Q: What does GGA-PBEsol give for the (110) surface of molybdenum monoboride [#141]?
A: The surface energy σ is 3.08 J/m2.

Task: estimate the r2SCAN meta-GGA result for the (011) surface of GaLa₄Te₃ [#13].
Answer: E_vac − EF 2.93 eV

Task: estimate the r2SCAN meta-GGA result for SbSc₂Te [#194].
Answer: E_form -1.27 eV/atom

Task: estimate the r2SCAN meta-GGA result for Ag₂MnS₄Sn [#82].
Answer: shear modulus μ 14 GPa and elastic modulus (E) 39 GPa

Q: What does r2SCAN meta-GGA give for the (021) surface of Ag₆Au₂Pd₃ [#2]?
A: The surface energy σ is 1.08 J/m2.

Task: estimate the HSE06 hybrid DFT result for InNaSe₂ [#122].
Answer: theoretical band gap Eg 2.34 eV

Q: What does AMSET without the carriers' screening of phonons (r2SCAN's bands fitted to HSE06's, with spin-orbit coupling) give for O₃Rb₂Sn₂ [#166]?
A: The AMSET electron drift mobility at T = 900 K is 9 cm² V⁻¹ s⁻¹, the peak n-type thermoelectric power factor S²σ at 900 K from AMSET is 6.2 μW/(cm K²), the n-type Seebeck coefficient S (10¹⁹ cm⁻³, 900 K, AMSET) is -367 uV/K, the maximum figure of merit zT under electron doping at 900 K using an assumed lattice thermal conductivity is 0.36, the AMSET-calculated n-type mobility at 900 K along the axis with the second-highest mobility is 10 cm² V⁻¹ s⁻¹ and the intrinsic electron–polar-phonon scattering rate at 900 K is 352.7 per ps.

Q: What does r2SCAN meta-GGA give for the (110) surface of AlCd₄Y₅ [#123]?
A: The surface energy σ is 1.11 J/m2.

Task: estimate the HSE06 hybrid DFT result for Te₂TlY [#166].
Answer: theoretical Eg^dir 1.91 eV

Task: estimate the DD-r2SCANH with spin-orbit coupling result for scheelite-type YAsO4 [I41/a].
Answer: DD-r2SCANH minimum direct gap minus fundamental gap 0.00 eV

Task: estimate the r2SCAN meta-GGA result for Ta2WRe [Fm-3m].
Answer: shear modulus μ 126 GPa and elastic modulus (E) 328 GPa

Q: What does r2SCAN+rVV10, from the optical spectrum give for Cu₂Ge₂Y [#139]?
A: The Drude plasma frequency is 4.80 eV.